Within LDA (VWN), Pd8Ta (I4/mmm) is found to have a near-Fermi-level density of states (DOS, window half-width ≈ 0.2 eV) of 0.812 states/eV per atom. Within mBEEF, CoKO2 (P6_3/mmc) is found to have an average electron effective mass of 1.56 m0. ordered Sr0.5Ca0.5Lu2O4 (Amm2) was studied in r2SCAN, where its average electron effective mass equals 0.67 m0. Within PET-OMat-S (machine-learned potential), GeInMg2Sr (I4mm) (pressure: 3 GPa) is found to have a cell volume per atom of 24.4 Å³/atom. Within HSE06, Au2V (Cmcm) (under biaxial strain of -1.5% in the (001) plane) is found to have a magnetic moment of 0.00 μB per atom. MAX-phase niobium gallium carbide was studied in AM05 (remark: doubtful: it includes the strain energy of another functional's geometry), where its formation enthalpy equals -0.61 eV/atom. Hf2OTi (Cc) was studied in HSE06, where its Debye temperature (elastic) equals 356.9 K. Within HSE06+D3, AsCl6NS2 (Immm) is found to have an average electron effective mass of 0.75 m0.